First-principles data

crystal & case & method & remark & result \\
\hline
F-doped silicon oxide (SiOF) with 7 at.% F (amorphous Si$_{36}$F$_8$O$_{68}$ model) & one Xe atom, at one cell's lowest site, centred 3.01 Å from the nearest atom of the undisturbed glass, closest contact Xe to F 3.14 Å, at rest & r2SCAN+rVV10 & the glass is a bond-switching model & Xe Bader charge 0.05 e; maximum host-atom displacement 0.19 Å; glass deformation energy E$_{def}$ 0.04 eV \\
amorphous SiOCN with 11% H (modelled as Si40O40N18C10H14) & one Xe atom, at one cell's lowest site, centred 2.91 Å from the nearest atom of the undisturbed glass, closest contact Xe to H 2.91 Å, at rest & r2SCAN+rVV10 & the glass is a bond-switching model & Xe Bader charge 0.04 e; maximum host-atom displacement 0.02 Å; glass deformation energy E$_{def}$ 0.00 eV \\
amorphous Si4O5N2 & one Xe atom, at one cell's lowest site, centred 2.83 Å from the nearest atom of the undisturbed glass, closest contact Xe to O 3.00 Å, at rest & r2SCAN+rVV10 & a learned potential made the glass & Xe Bader charge 0.05 e; maximum host-atom displacement 0.20 Å; glass deformation energy E$_{def}$ 0.19 eV \\
clean NiAl(110) surface & Xe atom (no bond to the surface) of reacted XeF2 (split into Xe (with no bond to the surface) and 2 × F (on Al)), coverage 1.08 per nm² & r2SCAN on r2SCAN+rVV10 geometries & other products may be lower & Xe Bader charge (ground state) 0.00 e \\
C$_{96}$H$_{54}$ model of a-C:H at 36 at% H & one Xe atom, at one cell's lowest site, centred 2.62 Å from the nearest atom of the undisturbed glass, closest contact Xe to H 2.72 Å, at rest & r2SCAN+rVV10 & the glass is a bond-switching model & Xe Bader charge 0.03 e; maximum host-atom displacement 0.12 Å; glass deformation energy E$_{def}$ 0.03 eV \\
amorphous Si$_{46}$N$_{32}$C$_{26}$H$_{28}$ (SiCN:H, [H] = 21 at.%) & one Xe atom, at one cell's lowest site, centred 2.56 Å from the nearest atom of the undisturbed glass, closest contact Xe to H 2.65 Å, at rest & r2SCAN+rVV10 & the glass is a bond-switching model & Xe Bader charge 0.03 e; maximum host-atom displacement 1.34 Å; glass deformation energy E$_{def}$ 0.00 eV \\
amorphous SiO$_2$ (densified) & one Xe atom, at one cell's lowest site, centred 2.41 Å from the nearest atom of the undisturbed glass, closest contact Xe to O 2.92 Å, at rest & r2SCAN+rVV10 & the glass is a bond-switching model & Xe Bader charge 0.06 e; maximum host-atom displacement 0.51 Å; glass deformation energy E$_{def}$ 0.54 eV \\
clean NiSi(010) surface (indexed in Pnma with b as the shortest axis) & Xe atom (bonded to Ni of the surface) of reacted XeF2 (split into Xe (on Ni) and 2 × F (on Si)), coverage 0.89 per nm² & r2SCAN on r2SCAN+rVV10 geometries & the thin slab distorts; the surface is metastable, as it has a lower form; other products may be lower & Xe Bader charge (ground state) 0.06 e; Xe Bader charge (core-hole state, incl. hole charge) 0.83 e; gain in QTAIM electron population of the adsorbate due to the core hole (exaggerates the charge transfer) 0.27 \\